Calculations on tetragonal Y5Rh4Pt (P4/mmm) with r2SCAN yield a C11 of 158 GPa, a C12 of 94.5 GPa, a C13 of 102 GPa, a C33 of 148 GPa, a C44 of 37.9 GPa and a C66 of 37.6 GPa.

With r2SCAN, we obtain for the Mössbauer hyperfine parameters of 119Sn in tetragonal YAgSn2 (P4/mmm) a Sn Mössbauer shift δ (w.r.t. CaSnO3 or SnO2) of 2.25 mm/s, a quadrupolar splitting for Sn of -1.79 mm/s, an electric field gradient (EFG) V_zz at tin nuclei of 20.6 ×10²¹ V/m² and a quadrupole asymmetry parameter for tin of 0.56.